DFT results

[DFT (PBE)] AlGeSm in I41md: magnetic moment per atom = 1.9 μB/atom
[PBEsol+U] NbO4V in Cmmm (remark: doubtful: the cell isn't fully relaxed): magnetic moment per atom = 0.3 μB/atom
[DFT (PBE)] Co4CrTi in F-43m, under biaxial strain of -0.75% in the (001) plane: magnetic moment per atom = 1.1 μB/atom
[rVV10] ReSe3TaTe in P3m1: magnetic moment per atom = 0.0 μB/atom
[r2SCAN meta-GGA] B3C3Ce in R3m, under biaxial strain of +3% in the (0001) plane: magnetic moment per atom = 0.1 μB/atom
[DFT (PBEsol)] PtCo3Si4 in Amm2, +1.5% biaxial strain in the (010) plane, other dimensions held: magnetic moment per atom = 0.2 μB/atom
[DFT (PBEsol)] Co5Re3 in Pmm2: magnetic moment per atom = 0.6 μB/atom
[PBE+U] CsScMnF6 in Imma: magnetic moment per atom = 0.0 μB/atom